{"formula": "Bi12RhTa2IO28", "sg": "P1", "xc": "HSE06", "theoretical min. direct gap [eV]": 2.12, "density [g/cm3]": 8.95}
{"formula": "gadolinium hafnium oxide (Gd2Hf2O7)", "sg": "Fd-3m", "xc": "BEEF-vdW", "volume per atom [Å^3/atom]": 13.7}
{"formula": "In31MoO32", "sg": "P4mm", "xc": "r2SCAN", "K0 [GPa]": 96}
{"formula": "lithium iron vanadium oxide (LiFeVO4)", "sg": "Imma", "xc": "r²SCAN+U", "maximum local moment m_max [μB]": 3.44, "spontaneous magnetization [T]": 0.00, "lowest energy among non-FM spin configurations, referenced to FM [meV per magnetic atom]": -8}
{"formula": "iron titanium tin oxide (FeTi4Sn3O16)", "sg": "C2/m", "xc": "r²SCAN+U", "volume per atom [Å^3/atom]": 11.1}
{"formula": "barium thulium oxide (BaTm2O4)", "sg": "Cmcm", "case": "(130)-oriented surface", "xc": "r2SCAN", "surface formation energy [J/m2]": 0.82}
{"formula": "Ga2Ti4O9", "sg": "C2/c", "xc": "r2SCAN", "ΔEf [eV atom⁻¹]": -2.83}
{"formula": "Mg-Ti-Ru compound MgTi6Ru7", "sg": "R-3", "case": "(02-21)-oriented surface", "xc": "r2SCAN", "workfunction [eV]": 3.96}